First-principles data

4H-SiC, scandium dopant on a silicon site neighboring interstitial fluorine, 4H polytype, charge +1, spin 1/2, on the quasi-cubic site of Si, about Cs symmetry, nucleus: C with 4 Si at 1.87 to 1.90 Å, 2.75 Å from the atom with the most spin, mean of 2 alike by HSE06 => A(¹³C) principal value (smallest in magnitude) 7.10 MHz, principal ¹³C hyperfine coupling constant of intermediate magnitude 7.24 MHz, principal ¹³C hyperfine coupling constant of largest magnitude 26.4 MHz, part of the ¹³C hyperfine constant a_iso due to core-electron spin polarization -6.73 MHz